## TiNbWAl [F-43m], neutral W-on-Nb antisite, 32-atom cell
HISS results
near-Fermi-level density of states (DOS, window half-width ≈ 0.4 eV): 0.467 states/eV per atom

## In4Pd5Sc [No. 123], O_{i}^× center, 40 atoms/cell
r2SCAN-L results
near-Fermi-level density of states (DOS, window half-width ≈ 0.4 eV): 0.382 states/eV per atom